Simulation summary

formula, space group, theory, result
CoSi(BO3)2, R-3, r²SCAN+U, number of 2p electrons per oxygen atom in filled states 5.0; DOS-weighted average of E − E_VBM over occupied O 2p states -3.75 eV
KSb2(PO4)(SO4)2, P-1, r2SCAN, number of 3p electrons per phosphorus atom in filled states 1.1; DOS-weighted average of E − E_VBM over occupied P 3p states -5.89 eV; number of 3p electrons per sulfur atom in filled states 1.2; DOS-weighted average of E − E_VBM over occupied S 3p states -6.29 eV; number of 2p electrons per oxygen atom in filled states 4.9; DOS-weighted average of E − E_VBM over occupied O 2p states -3.28 eV
Ba8Au3In2, Cmmm, r2SCAN, "number of 5p electrons per indium atom in filled states 3.4; indium 5p band centre (filled states only, Fermi level at zero) -0.74 eV"
LaYAg3, Cmcm, r2SCAN, "number of 5d electrons per lanthanum atom in filled states 2.3; lanthanum 5d band centre (filled states only, Fermi level at zero) -1.99 eV; number of 4f electrons per lanthanum atom in filled states 0.1; lanthanum 4f band centre (filled states only, Fermi level at zero) -1.77 eV; number of 4d electrons per yttrium atom in filled states 2.0; yttrium 4d band centre (filled states only, Fermi level at zero) -1.70 eV"
AlICl6, P2_1, r²SCAN+rVV10, number of 3p electrons per aluminum atom in filled states 1.5; number of 5p electrons per iodine atom in filled states 3.9; number of 3p electrons per chlorine atom in filled states 5.4; DOS-weighted average of E − E_VBM over occupied Cl 3p states -2.04 eV
Y8PdCu2, C2/m, r2SCAN, "number of 4d electrons per yttrium atom in filled states 2.1; yttrium 4d band centre (filled states only, Fermi level at zero) -1.33 eV; number of 4d electrons per palladium atom in filled states 9.2; palladium 4d band centre (filled states only, Fermi level at zero) -3.47 eV; number of 3d electrons per copper atom in filled states 9.6; copper 3d band centre (filled states only, Fermi level at zero) -3.25 eV"
MgPd6Au5, Immm, r2SCAN, "number of 4d electrons per palladium atom in filled states 9.5; palladium 4d band centre (filled states only, Fermi level at zero) -2.09 eV; number of 5d electrons per gold atom in filled states 9.7; gold 5d band centre (filled states only, Fermi level at zero) -3.97 eV"
La2Mg2Sb3, C2/m, r²SCAN+rVV10, "number of 5d electrons per lanthanum atom in filled states 2.2; lanthanum 5d band centre (filled states only, Fermi level at zero) -2.69 eV; number of 4f electrons per lanthanum atom in filled states 0.2; lanthanum 4f band centre (filled states only, Fermi level at zero) -1.99 eV; number of 5s electrons per antimony atom in filled states 1.6; antimony 5s band centre (filled states only, Fermi level at zero) -9.77 eV"
B2 DySb, -, r²SCAN+rVV10, "number of 5d electrons per dysprosium atom in filled states 2.1; number of 5s electrons per antimony atom in filled states 1.6; antimony 5s band centre (filled states only, Fermi level at zero) -9.43 eV; number of 5p electrons per antimony atom in filled states 3.7; antimony 5p band centre (filled states only, Fermi level at zero) -2.66 eV"
PaOAt3, C2/m, r²SCAN+rVV10, number of 6p electrons per astatine atom in filled states 5.0; DOS-weighted average of E − E_VBM over occupied At 6p states -1.76 eV
Li3AlF6, Pna21, r2SCAN, number of 3p electrons per aluminum atom in filled states 0.5; DOS-weighted average of E − E_VBM over occupied Al 3p states -2.93 eV; number of 2p electrons per fluorine atom in filled states 5.8; DOS-weighted average of E − E_VBM over occupied F 2p states -1.55 eV
AgInHfS4, Imma, r2SCAN, number of 4d electrons per silver atom in filled states 9.8; DOS-weighted average of E − E_VBM over occupied Ag 4d states -2.89 eV; number of 5s electrons per indium atom in filled states 0.9; DOS-weighted average of E − E_VBM over occupied In 5s states -6.31 eV; number of 5p electrons per indium atom in filled states 1.5; number of 5d electrons per hafnium atom in filled states 2.5